At the PBEsol level, SnK<sub>8</sub>Si<sub>3</sub>O<sub>12</sub> (Pm) shows an electron effective mass of 0.49 electron masses. At the PBEsol level, NaKRb<sub>2</sub>S<sub>6</sub> (Cm) shows an electron effective mass of 0.60 electron masses. According to r2SCAN+D3(BJ), an ultrathin sheet of ordered MoS<sub>1.5</sub>Te<sub>0.5</sub> (Cm) (2 ML) has an electron effective mass of 0.53 electron masses. According to LDA, Ga<sub>2</sub>Al<sub>2</sub>In<sub>4</sub>S<sub>3</sub>Se<sub>5</sub> (Pm) has an electron effective mass of 0.12 electron masses. At the PBE+D3(BJ) level, ordered Sb<sub>2</sub>S<sub>1.5</sub>Se<sub>1.5</sub> (Pm) shows an electron effective mass of 0.42 electron masses. According to r2SCAN, AlGa<sub>5</sub>As<sub>6</sub> (C222) has an electron effective mass of 0.07 electron masses. At the PBE+D3 level, Ga<sub>3</sub>InMg<sub>2</sub>O<sub>8</sub> (R-3m) shows an electron effective mass of 0.27 electron masses. At the AM05 level, Ca<sub>2</sub>Cs<sub>5</sub>As<sub>3</sub> (I4/mmm) (remark: doubtful: the gap is so narrow that the bands may be inverted) shows an electron effective mass of 0.23 electron masses. According to PBEsol, NiCoVSi<sub>3</sub> (R3m) (remark: doubtful) has an electron effective mass of 3.12 electron masses. At the PBE level, InScLi<sub>2</sub>O<sub>4</sub> (I-4m2) shows an electron effective mass of 0.43 electron masses. At the PBE level, Ca3ZnO4 (P-43m) shows an electron effective mass of 0.38 electron masses. At the PBE+D3(BJ) level, an ultrathin sheet of Mo<sub>3</sub>S<sub>4</sub>SeTe (Cm) (3 ML) (remark: doubtful) shows an electron effective mass of 0.67 electron masses. According to LDA, ScBi<sub>2</sub>SbSe<sub>2</sub>Te<sub>4</sub> (Pm) (remark: doubtful) has an electron effective mass of 0.32 electron masses. According to PBE+D3(BJ), ordered Hf<sub>0.5</sub>Zr<sub>0.5</sub>Br<sub>4</sub> (P2) (remark: doubtful) has an electron effective mass of 5.10 electron masses. At the PBE level, Al<sub>2</sub>GaInO<sub>6</sub> (Cm) shows an electron effective mass of 0.29 electron masses. According to r2SCAN, Al<sub>4</sub>Ga<sub>2</sub>SbPAs<sub>4</sub> (C222) has an electron effective mass of 0.15 electron masses. At the mBJ level, Ti<sub>2</sub>ZrHfPb<sub>4</sub>O<sub>12</sub> (I4mm) (remark: doubtful) shows an electron effective mass of 1.24 electron masses. According to PBE+D3(BJ), an ultrathin sheet of PbSiCS (R3m) (2 ML) has an electron effective mass of 0.24 electron masses. Measurements on GaSe (P63/mmc) find an electron mass of 1.6 m_e (hexagonal, along c). According to PBE+D3(BJ), 2H beta-gallium selenide has an electron effective mass of 0.11 electron masses. At the r2SCAN+rVV10 level, SnGeSeTe (R3m) shows an electron effective mass of 0.26 electron masses. At the PBE level, ordered Sn<sub>0.5</sub>Si<sub>0.5</sub>O<sub>2</sub> (I4<sub>1</sub>md) shows an electron effective mass of 0.26 electron masses. According to mBJ, Mg<sub>4</sub>SiGe<sub>3</sub>N<sub>8</sub> (P1) has an electron effective mass of 0.33 electron masses. At the PBE+D3(BJ) level, a sheet of In2TeSe (R3m) (3 layers) shows an electron effective mass of 0.13 electron masses. At the GLLB-SC level, Sn3GeHf2N8 (Pm) shows an electron effective mass of 0.25 electron masses.